First-principles data

a free-standing (111) film of 5 cation layers cut from monoclinic (P21/c) ZrO2, with 2 × (O replaced by NH) on each face per 49 Å² cell by r2SCAN+rVV10 (remark: not checked against measurements) → E_surf (mean of both faces, relative to the crystal and free NH3 and H2O at 0 K) 2.20 J/m2, relative energy (references: monoclinic P21/c bulk, free NH3 and free H2O, 0 K) 678.4 meV per cation, surface functionalization energy per O replaced by NH (from the bare film, reactant NH3, byproduct H2O, negative if downhill) 0.980 eV
a free-standing (101) film of 5 cation layers cut from tetragonal (P42/nmc) HfO2, indexed on a 3.6 × 3.6 × 5.2 Å cell, with 1 H2O taken up on each face per 45 Å² cell by LDA on r2SCAN+rVV10 geometries (remark: the same calculation in r2SCAN+rVV10 missed its lab check) → E_surf (mean of both faces, relative to the crystal and free H2O at 0 K) 0.72 J/m2, [E(slab + n H2O) − E(bare slab) − n E(H2O)]/n -2.101 eV
a free-standing (100) film of 7 cation layers cut from monoclinic (P21/c) Hf0.5Zr0.5O2, Hf and Zr in alternate planes, bare by r2SCAN+rVV10 (remark: not checked against measurements) → E_surf (mean of both faces) 2.29 J/m2, relative energy with the bulk monoclinic (P21/c) phase set to zero 559.5 meV per cation, absolute value of the vacuum-level discontinuity across the film 0.22 eV